Within r2SCAN+rVV10, Pt2ThSe4 [I41/a] is found to have a net moment of 0.0 μB/atom.